First-principles data

Compound & Symmetry & Functional & Longitudinal sound speed in the polycrystalline material [km s⁻¹] & Polycrystalline transverse sound velocity [km s⁻¹] & Debye temperature Θ_D from the average sound velocity [K] \\
\hline
CsKZnSiTe4 & I222 & PBEsol & 2.571 & 1.400 & 144.8 \\